| Compound | Symmetry | System | Method | Remark | Result |
|---|---|---|---|---|---|
| aqueous cleavage of the Si-N bond of Si(OSi(OH)3)(OH)2-NHSiH3 (a cluster model of nitride with silica on it) by H3PO4 | - | 3 additional explicit H₂O, etchant at 1 mol L⁻¹, associative reaction path | ωB97M-V/SMD//B3LYP-D4 | this method missed its lab check; ωB97M-V's Si-N barriers are far below those from measured etch rates | Gibbs free energy of activation ΔG‡ at 25 °C for the greatest climb from the reactants or any previously reached minimum 30.5 kJ/mol; lg(k/s⁻¹) per bond from Eyring theory at 25 °C and c(etchant) = 1 mol/L 7.5; Eyring log(k_2/M⁻¹ s⁻¹) per bond at 25 °C and infinite dilution 7.5 |
| NH3 adsorbed on bare C(100)-(2×1), symmetric-dimer reconstruction | - | molecular adsorbate, areal density 0.99 nm⁻² | rev-vdW-DF2//r2SCAN+rVV10 | the same calculation in r2SCAN+rVV10 missed its lab check | adsorption energy E_ads (negative = exothermic) -0.92 eV |
| gas-phase dissociative electron attachment e⁻ + SiMe2(OEt) → SiMe(OEt)⁻ + CH3 | - | - | r2SCAN-D4//ωB97X-D3(BJ) | not checked against measurements | thermodynamic threshold (T = 0 K) 2.00 eV |
| a free-standing (001) film of 4 cation layers cut from α-PbO2-type (Pbcn) GeO2 | - | indexed on a 4.3 × 5.3 × 4.8 Å cell, bare | r2SCAN on r2SCAN+rVV10 geometries | not checked against measurements; it may have no barrier to the lower form; only metastable | surface energy γ (mean of both faces) 1.71 J/m2; energy relative to bulk rutile (P42/mnm) 721.7 meV per cation; absolute value of the vacuum-level discontinuity across the film 0.00 eV |
| the reaction CHCHCHCHC* + O* → CCHCHCHC* + OH* on Ir(211) | - | - | rev-vdW-DF2 | the barrier may be far too high, as the path may not begin at the reactant's lowest pose | TS C···H distance (bond cleavage) 1.40 Å; H–O distance in the transition state, forming bond 1.24 Å; ν_imag of the transition state (magnitude, slab frozen) 1580 cm^-1; net Bader charge of the adsorbate at the transition state -1.17 e; ZPE correction to E_a,fwd -0.14 eV |
| B4 ZnO with 2.08% S occupancy of the anion site | - | no external stress, supercell composition Zn48O47S, one polar domain | HSE | the same calculation in r2SCAN+rVV10 missed its lab check | d33 9.8 pm/V; d31 -4.7 pm/V; d15 -10.1 pm/V; d33,f (clamped film, along c) 5.27 pm/V |
| P at the Σ = 9 (221)[1-10] symmetric tilt grain boundary in bcc Mo | - | solute coverage 1.12 atoms/nm² | RPBE | the same calculation in r2SCAN missed its lab check | solute segregation energy from its most stable site in bulk Mo to the most favourable segregation site (negative for exothermic segregation) -2.05 eV |
| interstitial O in amorphous In-Ga-Zn-O with an In:Ga:Zn atomic ratio of 5:1:3 | - | mean over sites, Fermi level at the conduction band minimum, against ½O2 | HSE06 (relaxed in HSE06) | a learned potential made the glass; not checked against measurements, and a related check on crystals missed | formation energy in charge state 0 0.87 eV; formation energy in charge state -1 0.46 eV; formation energy in charge state -2 -0.60 eV |
| methylated amorphous SiO2 (a model of SiOCH), with 2.8 Si-CH3 and 1.4 OH per nm² | - | reaction O-H* + HfCl4 → O-HfCl3* + HCl, 1.45 nm² cell | HSE06-D3(BJ)//r2SCAN+rVV10 | r2SCAN+rVV10 missed its lab check on barriers; one patch of a glass that a learned potential made; the slab may have a lower form | reaction barrier from the adsorbed state 0.69 eV; TS energy relative to separated reactants -0.39 eV |
| silicon (100) surface (2×1) whose dimers each carry one hydrogen atom and one NH2 group, with all the groups on the same side of the row | - | surface N atom (bonded to 2 H and Si, and to Hf of the adsorbate; 0.1 Å above the adsorbate-free surface's top heavy atom) beside the adsorbed product of the step N-H* + HfCl4 → N-HfCl3* + HCl, coverage 0.85 × 10¹⁴ cm⁻² | PBEsol ΔSCF on r2SCAN+rVV10 geometries | its lab check passed, but had no case like this; the product may have lower forms | E_B(N 1s) (adsorbate-free surface E_vac = 0, calibrated to one experimental line) 403.40 eV |
| gas-phase ion-pair formation e⁻ + GeH3(NEt2) → GeH2(NEt2)⁺ + H⁻ + e⁻ | - | - | ωB97M-V//ωB97X-D3(BJ) | not checked against measurements | thermodynamic threshold (T = 0 K) 8.86 eV |
| elementary step cyclo[CH2CH2CH2CH2CH]* → cyclo[CH2CH2CH2CHCH]* + H* on the Ni(111) surface | - | - | rev-vdW-DF2 | - | TS C···H distance (bond cleavage) 1.44 Å; ν_imag of the transition state (magnitude, slab frozen) 774 cm^-1; net Bader charge of the adsorbate at the transition state -0.22 e; ZPE correction to E_a,fwd -0.12 eV |
| nickel disilicide | Fm-3m | silicon self-interstitial (Si_i), in an interstitial hole (non-split), lowest formation energy among the sites found | r²SCAN | - | relaxation volume in a 96-site supercell 18.5 Å^3; Bader charge on the interstitial Si atom 0.25 e |
| hydroxylated monoclinic HfO2(-111), with 2.3 terminal OH and 2.3 bridging OH per nm² | - | C atom (in C9H24HfN3; bonded to 3 H and C; one of 3 alike) of the adsorbed product of the step O-H* + Hf(NEtMe)4 → O-Hf(NEtMe)3* + HNEtMe, coverage 0.76 per nm² | HSE06 ΔSCF on r2SCAN+rVV10 geometries | not checked against measurements; the product may have lower forms | shift in C 1s binding energy from that of C bonded to 3 H and another C in tetrakis(ethylmethylamino)hafnium vapour -0.13 eV |
| free pair of neutral lithium and iodine atoms | - | lowest state identified, spin-unrestricted SCF | scalar-relativistic ωB97M-V | unlike r2SCAN's | twice the total spin projection (2S_z) at 0.1 Å 0.00 |
| gas-phase dissociative electron attachment e⁻ + AsCl2(SMe) → AsCl(SMe)⁻ + Cl | - | - | CCSD(T)//ωB97X-D3(BJ) | not checked against measurements | thermodynamic threshold (T = 0 K) 1.29 eV |